We ran HSE06 on r2SCAN geometries on an O atom (bonded to 4 In; 3.79 Å from the defect) at interstitial H (charge +1; as a hydroxyl; nearest metals In at 2.6 Å, Zn at 2.7 Å, In at 2.8 Å, Ga at 3.0 Å and In at 3.1 Å) in low-density amorphous structure of InGaZnO$_{4}$ at 5.53 grams per cubic centimetre (remark: such values missed their lab check; a learned potential made the glass) and found that its ¹⁷O C_Q is 1.73 MHz.